First-principles data

* GeSi7C7Sn (space group No. 156), gallium dopant on a silicon site (site 4 of 7), 1 in every 21 substituted: DFT (LDA) density of states within about 0.4 eV of the Fermi energy 0.078 states/eV per atom
* hexagonal Ga2S3: DFT (LDA) (remark: doubtful: it includes the strain energy of another functional's geometry) formation energy -0.75 eV per atom; vs expt.: Ga2S3 (Cc): formation enthalpy -122.8 kcal/mol, or -1.065 eV/atom (298 K)
* TiTaCo2Al4 intermetallic (space group No. 25): optB86b-vdW density of states within about 0.4 eV of the Fermi energy 0.538 states/eV per atom
* barium calcium silicide BaCaSi (space group No. 62), (010) face, film 10.0 angstroms in thickness: rMS-RPBEl ionisation energy 2.40 eV
* barium lanthanum ruthenium oxide Ba2LaRuO6 (space group No. 148), tellurium dopant on a ruthenium site, 1 in every 4 substituted: r²SCAN+rVV10 (remark: not the ground state) total spin moment per cell 8 μB, largest local magnetic moment (spin contribution) 1.649 μB
* Bi4V2O11 (space group P-1), W substituting for V, 1 in 4: DFT-HSE06 (remark: doubtful: differences from other cells or methods may come from unequal k-meshes, smearings or other settings) largest local magnetic moment (spin contribution) 0.734 μB
* tantalum molybdenum sulfide TaMoS4 (space group No. 160), neutral hydrogen in an interstitial position, calculated in a cell of 24 atoms: HSE06+D3(BJ) density of states within about 0.4 eV of the Fermi energy 0.192 states/eV per atom
* ordered Cd0.5Hg0.5S (space group No. 160), (11-20) face, film 6.2 angstroms in thickness: SCAN (remark: doubtful: it includes the strain energy of another functional's geometry) surface formation energy 0.38 J/m²
* CaAlSi (space group I41md), Ga substituting for Si, 1 in 10: optB88-vdW (remark: doubtful: it includes the strain energy of another functional's geometry) substitution energy E_sub 0.02 eV
* titanium rhodium boride Ti2Rh6B (space group No. 225), zirconium dopant on a titanium site, 1 in every 8 substituted: DFT (LDA) density of states within about 0.4 eV of the Fermi energy 0.556 states/eV per atom
* ordered Ga0.5Al0.5As0.5Sb0.5 (space group No. 8): DFT-PBEsol lowest Γ-point phonon frequency excluding acoustic modes (imaginary reported as negative) 36.49 1/cm
* lanthanum bismuth oxide LaBiO3 (space group No. 62), (100) face, film 9.7 angstroms in thickness: BEEF-vdW ionisation energy 5.59 eV
* ZrNbSb (space group I4/mmm), neutral Sb vacancy, 30-atom cell, from the pure elements: SevenNet-0 (machine-learned potential) formation energy E_f 3.03 eV
* tantalum telluride Ta2Te3, iodine dopant on a tellurium site (site 1 of 3) in a sheet, 1 in every 18 substituted: DFT-HSE06 density of states within about 0.4 eV of the Fermi energy 0.189 states/eV per atom
* NbMoS2Se2 (space group No. 12), atomically thin sheet, 1L: rVV10 cleaving energy 0.47 J/m²
* L12 TaRh3, palladium dopant on a tantalum site, 1 in every 8 substituted: PET-OMat-S (machine-learned potential) substitution energy E_sub 3.21 eV
* CaAgZn4 intermetallic (space group No. 216), scandium dopant on a calcium site, 1 in every 4 substituted: DFT-r2SCAN (remark: doubtful) substitution energy E_sub -0.23 eV
* EuIrSn2 intermetallic (space group No. 63), (001) face, film 3.7 angstroms in thickness: DFT-HSE06 density of states within about 0.2 eV of the Fermi energy 0.533 states/eV per atom, DOS spin polarization near EF 29.24 %, largest local magnetic moment (spin contribution) 6.941 μB
* Y3Pd2Sn3 intermetallic (space group No. 189), (10-10) face, film 19.6 angstroms in thickness: vdW-DF2 (remark: doubtful) density of states within about 0.2 eV of the Fermi energy 0.617 states/eV per atom
* CsCl-type PdIn, tungsten dopant on an indium site, 1 in every 16 substituted: BEEF-vdW (remark: doubtful: it includes the strain energy of another functional's geometry) substitution energy E_sub 3.03 eV
* copper oxide CuO (space group No. 131), palladium dopant on a copper site, 12.5% Pd substitution: PBEsol+DMFT highest long-lived on-site d-electron moment in the paramagnetic (PM) phase 0.856 μB, largest equal-time local magnetic moment of any d shell 0.951 μB
* Ag2TeSe4 (space group No. 55), vanadium dopant on a tellurium site, 1 in every 4 substituted: DFT-r2SCAN cell length a 5.576 Å, b-axis lattice constant 15.08 Å, c-axis lattice parameter 4.010 Å, ⟨d⟩ from the doped site to its 6 NNs 2.607 Å, lattice volume change on a per-atom basis -3.981 %
* HgZn2SSe2 (space group No. 119), neutral interstitial sulfur, calculated in a cell of 30 atoms: HSE12 calculated widest DOS gap near the Fermi level EF 1.897 eV, calculated occupied-unoccupied gap 1.897 eV
* LiTl2GaF6 (space group P-3m1), neutral Li interstitial, 30-atom cell: r²SCAN+SOC calculated widest DOS gap near the Fermi level EF 4.816 eV, calculated occupied-unoccupied gap 0.000 eV
* ordered BaSe0.25S0.25Te0.5 (space group No. 25): DFT (LDA) calculated electronic band gap 1.46 eV
* Fe4PtPd2Ni3 intermetallic (space group No. 99): DFT (LDA) density of states within about 0.4 eV of the Fermi energy 0.969 states/eV per atom, DOS spin polarization near EF -41.95 %, largest local magnetic moment (spin contribution) 2.743 μB
* nickel bismuth telluride Ni3Bi2Te2, (001)-oriented slab, thickness t ≈ 12 Å (ordered-cell indices), P substitution at the outermost Bi sites: DFT-PBEsol work function Φ 4.72 eV
* Ag2Cu7Al3 intermetallic (space group No. 44): DFT-r2SCAN cell length a 3.673 Å, b-axis lattice constant 11.13 Å, c-axis lattice parameter 7.688 Å
* lanthanum aluminum oxide La3Al2O7 (space group No. 139), tin dopant on an aluminum site, 1 in every 8 substituted: DFT-HSE06 substitution energy E_sub 6.99 eV
* MgTeMoO6 (space group No. 18), atomically thin sheet, 1L: r²SCAN+rVV10 hole effective mass (harmonic mean over directions) 2.811 m_e
* yttrium iron silicide YFe6Si6 (space group No. 191), gallium dopant on a silicon site (site 2 of 3), 1 in every 18 substituted: DFT-r2SCAN density of states within about 0.4 eV of the Fermi energy 0.459 states/eV per atom, DOS spin polarization near EF -12.75 %, total spin moment per cell 36.47 μB, largest local magnetic moment (spin contribution) 2.266 μB
* BaSr3Mg2Si4O14 (space group Cm): DFT-HSE06 crystal density 3.820 g/cm3, mean NN distance 1.809 Å, cell length a 11.50 Å, b-axis lattice constant 11.35 Å, c-axis lattice parameter 5.234 Å, cell angle beta (conventional cell) 90.69 deg